When Bi2O2Te (I4/mmm) (+1.6% biaxial strain in the (110) plane, other dimensions held) is calculated with r2SCAN meta-GGA (remark: doubtful: the gap is so narrow that the bands may be crossed or inverted), the calculated minimum vertical band gap is 1.220 eV.